Sr$_2$CaSbBr$_3$ (P4/mmm), neutral antisite Ca on the Sr sublattice (CaSr), 28 atoms per supercell, pure elements as reference by HSE06 (remark: doubtful: it includes the strain energy of another functional's geometry) => defect formation energy 0.21 eV
Mg$_3$RuRh$_2$Sn$_3$ (P$\bar{6}$2m), neutral antisite Sn on the Mg sublattice (SnMg), 27 atoms per supercell, pure elements as reference by MACE-MPA-0 (machine-learned potential) => defect formation energy 0.42 eV
TiV$_2$MoN$_4$ (P3m1), neutral vanadium vacancy (Vac$_\text{V}$) (site 2 of 2), 32 atoms per supercell, pure elements as reference by r2SCAN => defect formation energy 2.36 eV
NaIn$_2$GaI$_4$ (P2/m), neutral Na vacancy (VNa), 32 atoms per supercell, pure elements as reference by WC (remark: doubtful: it includes the strain energy of another functional's geometry) => defect formation energy 2.38 eV
Ag$_{14}$GaSn (Amm2), neutral Ag vacancy (VAg) (site 5 of 7), 32 atoms per supercell, pure elements as reference by PBEsol => defect formation energy 1.10 eV
Hf$_3$ZrS$_5$Te$_3$ (Pm), neutral S vacancy (VS) (site 2 of 5), 24 atoms per supercell, pure elements as reference by r2SCAN+D3(BJ) => defect formation energy 4.43 eV
RuCuAl$_6$ (P2/m), neutral Cu vacancy (VCu), 32 atoms per supercell, pure elements as reference by PBEsol => defect formation energy 0.83 eV
CdZn3S4 (Cm), neutral S vacancy (site 3 of 4), 32-atom cell, from the pure elements by HSE06 => defect formation energy 4.16 eV
Cd$_2$ZnS$_2$Se (Cm), neutral Se vacancy (VSe) (site 2 of 2), 24 atoms per supercell, pure elements as reference by BEEF-vdW (remark: doubtful: it includes the strain energy of another functional's geometry) => defect formation energy 1.72 eV
Sc4Ga5Al (P4/m), neutral Ga vacancy (4-fold site), 30-atom cell, from the pure elements by PBEsol => defect formation energy 1.97 eV
Ta$_5$Al$_3$ (Fmmm), neutral Al vacancy (VAl) (9-fold site), Al-rich environment, 32 atoms per supercell by rev-vdW-DF2 (remark: doubtful: it includes the strain energy of another functional's geometry) => defect formation energy 2.51 eV
Hg$_3$ZnS$_2$Se$_2$ (Cmm2), neutral Zn vacancy (VZn), 32 atoms per supercell, pure elements as reference by r2SCAN+SOC (remark: doubtful: it includes the strain energy of another functional's geometry) => defect formation energy 3.41 eV
Mg$_3$ScZr$_2$ (C2/m), neutral antisite Sc on the Zr sublattice (ScZr) (next to 5 Mg, 1 Sc and 6 Zr), 36 atoms per supercell, pure elements as reference by MS-B86bl (remark: doubtful: it includes the strain energy of another functional's geometry) => defect formation energy -0.01 eV
Zr3Nb5C4N4 (P1), neutral C-on-N antisite (site 2 of 4), 32-atom cell, from the pure elements by HSE06 (remark: doubtful: it includes the strain energy of another functional's geometry) => defect formation energy 1.70 eV
Zr$_6$AuGa (Pm$\bar{3}$), neutral He interstitial defect (He$_\text{i}$), 32 atoms per supercell, pure elements as reference by PBEsol => defect formation energy 2.41 eV
Y$_2$NiGe$_3$ (P6/mmm), neutral Ge vacancy (VGe), 24 atoms per supercell, pure elements as reference by PBEsol => defect formation energy 1.99 eV
Ti$_3$SiN$_2$ (P6$_3$/mmc), neutral Ti vacancy (VTi) (3-fold site), 48 atoms per supercell, pure elements as reference by SevenNet-l3i5 (machine-learned potential) => defect formation energy 3.24 eV
Ir$_2$CoAl$_3$ (P4/mmm), neutral Co vacancy (VCo), 24 atoms per supercell, pure elements as reference by PET-OMat-S (machine-learned potential) => defect formation energy 1.31 eV
Ir$_3$Ni (Pmmm), neutral antisite Ni on the Ir sublattice (NiIr) (next to 10 Ir and 2 Ni), Ir-rich environment, 32 atoms per supercell by TM (remark: doubtful: it includes the strain energy of another functional's geometry) => defect formation energy 0.29 eV
Ti$_4$CrCN$_4$ (C2/m), neutral Ti vacancy (VTi) (next to 2 C and 4 N), 30 atoms per supercell, pure elements as reference by HSE06 (remark: not the ground state; doubtful: it includes the strain energy of another functional's geometry) => defect formation energy 4.49 eV
Ca$_2$Pt$_3$AlGe$_4$ (P$\bar{4}$m2), neutral antisite Pt on the Ge sublattice (PtGe) (site 3 of 3), 30 atoms per supercell, pure elements as reference by HSE06 (remark: doubtful: it includes the strain energy of another functional's geometry) => defect formation energy 0.14 eV
Y$_2$RuNi$_3$P$_4$ (P$\bar{4}$m2), neutral P vacancy (VP) (site 1 of 3), 30 atoms per supercell, pure elements as reference by r2SCAN+rVV10 (remark: doubtful: it includes the strain energy of another functional's geometry) => defect formation energy 0.89 eV
HfPt6Cu (P4/mmm), neutral Hf vacancy, 32-atom cell, from the pure elements by SOGGA (remark: doubtful: it includes the strain energy of another functional's geometry) => defect formation energy 6.29 eV
Po2Bi2Se (R-3m), neutral Se-on-Bi antisite, 35-atom cell, from the pure elements by rVV10 => defect formation energy 1.17 eV
ScRhZn$_4$ (F$\bar{4}$3m), neutral B interstitial defect (B$_\text{i}$), 24 atoms per supercell, pure elements as reference by r2SCAN => defect formation energy 2.84 eV
AlB$_4$N$_5$ (I$\bar{4}$), neutral N vacancy (VN) (3-fold site), 30 atoms per supercell, pure elements as reference by r2SCAN => defect formation energy 5.85 eV
Ta2SnSe4 (Cm), neutral Se vacancy (3-fold site), 35-atom cell, from the pure elements by HSE06 (remark: doubtful: it includes the strain energy of another functional's geometry) => defect formation energy 2.33 eV
Ba$_3$VO$_5$ (I4/mcm), neutral Ba vacancy (Vac$_\text{Ba}$) (10-fold site), 36 atoms per supercell, pure elements as reference by optPBE-vdW (remark: doubtful: it includes the strain energy of another functional's geometry) => defect formation energy 2.42 eV
PtGeTe (Pca2$_1$), neutral antisite Te on the Ge sublattice (TeGe), 24 atoms per supercell, pure elements as reference by PBEsol => defect formation energy 1.16 eV
Cu$_3$AsS$_4$ (P$\bar{4}$3m), neutral S vacancy (VS), 32 atoms per supercell, pure elements as reference by r2SCAN+SOC (remark: doubtful: it includes the strain energy of another functional's geometry) => defect formation energy 0.98 eV
In$_2$Ga$_5$PAs$_6$ (R3m), neutral interstitial As (As$_\text{i}$), 42 atoms per supercell, pure elements as reference by HSE06 (remark: doubtful: it includes the strain energy of another functional's geometry) => defect formation energy 3.07 eV
HgZn$_4$S$_2$Te$_3$ (R3m), neutral antisite Te on the Hg sublattice (TeHg), 40 atoms per supercell, pure elements as reference by PBEsol => defect formation energy 1.89 eV